Computed values

Calculations on BaPtIrSi2 in I-4m2 (on the lattice of BaPtIrGe2) with MS0 yield a N(E) within ~0.2 eV of E_F of 0.382 states/eV per atom.
Calculations on Cs4CdZnSn2 in C2/m with DFT-HSE06 yield a calculated electronic band gap of 0.86 eV.
Calculations on NbPt3Se6Te2 in P3m1 with DFT (LDA) (remark: doubtful: it includes the strain energy of another functional's geometry) yield a formation energy per atom of -0.41 eV per atom.
Experimentally, ZnSe (zinc blende, F-43m) has a Poisson's ratio of 0.28. Calculations on ZnSe in P63/mmc with optB88-vdW yield an elastic constant C33 of 128.8 GPa, an elastic constant C44 of 8.35 GPa and a Poisson's ratio (Hill) of 0.396.
With DFT-r2SCAN, we obtain for PdAuCu3 in C2/c a formation energy per atom of -0.10 eV per atom.
Calculations on CoSnO3 in R-3 (-1% uniaxial strain parallel to [0001]) with rigid-ion Morse (force field) yield a volume of 11.4 A^3/atom.
Calculations on SrSnZr2O6 in R3 (at 4 GPa) with PET-OMAD-S (machine-learned potential) yield a volume of 13.9 A^3/atom.
With SevenNet-0 (machine-learned potential), we obtain for LaScNb2Si2 in Ima2 (remark: doubtful: it relaxed to a cell whose proportions differ from the given one's by over 8%) a compression modulus of 93 GPa.
Calculations on SrRhNiBiSb in P4/nmm (sheared by +4.5% between the [100] and [001] axes) with PBEsol+DMFT yield a max. long-lived d moment (PM state) of 0.117 Bohr magnetons, a maximum short-time (τ = 0) d-shell moment of 1.132 Bohr magnetons and a quasiparticle mass enhancement 1/Z of 1.169.
With DFT-PBEsol, we obtain for VMnFe4 in F-43m (remark: doubtful) a magnetic moment of 1.53 μ_B/atom.
Calculations on MoPdPt in Cmmm with HISS yield a Debye temperature (elastic) of 382.8 K.
With DFT-PBEsol, we obtain for BiAlO3 in P21/m a calculated min. direct gap of 2.756 eV.